Computed values

Compound, Space group, Functional, Energy of formation [eV/atom]
NaZn4Bi3, R-3m, DFT (PBE), 0.01